Crystal; Method; Remark; Result
orthorhombic Pt₂Ge₃(100) on a face-centered cubic Au(100) substrate; r2SCAN+rVV10; -; "work of interfacial separation 2.38 J m⁻²; d_min (film–substrate) 2.51 Å; CPD -0.511 eV"
F-43m YPtSb(100) on Fm-3m KBr(100); r2SCAN+rVV10; -; "work of interfacial separation 0.659 J m⁻²; d_min (film–substrate) 3.21 Å; interface dipole Δ 2.02 eV"
high-temperature BaSiO₃(001) on a tetragonal GeO₂(100) substrate; r2SCAN+rVV10; -; "work of interfacial separation 0.871 J m⁻²; d_min (film–substrate) 1.93 Å; interface dipole Δ -4.17 eV"
monoclinic TaTe₂(201̄) on a wurtzite-derived Zn₂PN₃(100) substrate, lattice match 2; r2SCAN+rVV10; this method failed a lab check: work of separation; work of interfacial separation 0.458 J m⁻²
P4/nmm CaHCl(001) on C2/c BiVO4(11-1); r2SCAN+rVV10; -; "work of interfacial separation 0.214 J m⁻²; d_min (film–substrate) 3.06 Å; interface dipole Δ -0.0956 eV"
tetragonal YSi₂(001) on a hexagonal MoS₂(0001) substrate; r2SCAN+rVV10; this method failed a lab check: work of separation; work of interfacial separation 0.347 J m⁻²
wurtz-stannite AgCd₂GaS₄(010) on a wurtzite-stannite Cu₂CdSiSe₄(010) substrate; r2SCAN+rVV10; -; "work of interfacial separation 0.818 J m⁻²; d_min (film–substrate) 2.25 Å; interface dipole Δ 0.501 eV"
P63/mmc Sr(0001) on Fm-3m Au(100), fit 4; r2SCAN+rVV10; -; "work of interfacial separation 2.38 J m⁻²; d_min (film–substrate) 2.91 Å; CPD -2.37 eV"
rhombohedral RbTmO₂(0001) on a cubic Ge(111) substrate; r2SCAN+rVV10; -; "work of interfacial separation 0.495 J m⁻²; d_min (film–substrate) 3.73 Å; interface dipole Δ -3.78 eV"
tetragonal Ba₄Sb₂O(001) on a kesterite-type Cu₂ZnSnS₄(001) substrate, lattice match 2; r2SCAN+rVV10; -; "work of interfacial separation 1.60 J m⁻²; d_min (film–substrate) 2.51 Å; interface dipole Δ -0.669 eV"
body-centered cubic Li(100) on a tetragonal Mn₃Ga(100) substrate, lattice match 4; r2SCAN+rVV10; -; "work of interfacial separation 1.82 J m⁻²; d_min (film–substrate) 2.62 Å; CPD -1.42 eV"
Fm-3m PbF2(111) on F-43m InP(111)B, fit 2; r2SCAN+rVV10; -; "work of interfacial separation 0.497 J m⁻²; d_min (film–substrate) 2.26 Å; interface dipole Δ -0.445 eV"
orthorhombic SrZrO₃(001) on a tetragonal AlInP₂(100) [zincblende (110)] substrate; r2SCAN+rVV10; -; "work of interfacial separation 1.89 J m⁻²; d_min (film–substrate) 1.77 Å; interface dipole Δ -1.63 eV"
orthorhombic KCuO₂(110) on a tetragonal CuInS₂(101) substrate; r2SCAN+rVV10; -; "work of interfacial separation 0.618 J m⁻²; d_min (film–substrate) 2.17 Å; interface dipole Δ -2.39 eV"
cubic InAs(100) on an orthorhombic La₄O₄Se₃(100) substrate; r2SCAN+rVV10; -; "work of interfacial separation 0.571 J m⁻²; d_min (film–substrate) 2.25 Å; interface dipole Δ 1.15 eV"
R-3m Sb2Te3(0001) on I-42d CuPN2(100); r2SCAN+rVV10; -; "work of interfacial separation 0.538 J m⁻²; d_min (film–substrate) 2.46 Å; interface dipole Δ -0.125 eV"
orthorhombic BaCO₃(101) on a triclinic HfZrO₄(001) [baddeleyite (001)] substrate; r2SCAN+rVV10; -; "work of interfacial separation 1.00 J m⁻²; d_min (film–substrate) 2.25 Å; interface dipole Δ -2.27 eV"
Pd(001)/Bi₂O₃(010) interface; r2SCAN+rVV10; this method failed a lab check: a work of adhesion's change between two substrates; "work of separation (WoS) 1.12 J m⁻²; adhesion work (no more than twice the surface energy of the metal) 1.12 J m⁻²; Young–Dupré contact angle 118 °"
tetragonal Ba₄As₂O(001) on an orthorhombic AlGaN₂(010) [wurtzite (10-10)] substrate; r2SCAN+rVV10; -; "work of interfacial separation 1.58 J m⁻²; d_min (film–substrate) 2.49 Å; interface dipole Δ -1.89 eV"
hexagonal Hf₃Al₃C₅(0001) on a fcc Cu(111) substrate; r2SCAN+rVV10; -; "work of interfacial separation 3.16 J m⁻²; d_min (film–substrate) 2.42 Å; CPD -1.96 eV"
hexagonal Ru(0001) on a cubic GaAs(111)B substrate; r2SCAN+rVV10; this method failed a lab check: work of separation; work of interfacial separation 3.13 J m⁻²
tetragonal Sr₃Ti₂O₇(001) on an orthorhombic Zn₂SnO₄(001) [spinel (100)] substrate; r2SCAN+rVV10; -; "work of interfacial separation 1.43 J m⁻²; d_min (film–substrate) 1.94 Å; interface dipole Δ -2.12 eV"
rhombohedral Bi(0001) on a monoclinic CaGa₄O₇(201̄) substrate; r2SCAN+rVV10; this method failed a lab check: work of separation; work of interfacial separation 0.380 J m⁻²
orthorhombic Ca₃SiO(110) on a rhombohedral YOF(0001) substrate; r2SCAN+rVV10; -; "work of interfacial separation 0.605 J m⁻²; d_min (film–substrate) 2.28 Å; interface dipole Δ 0.641 eV"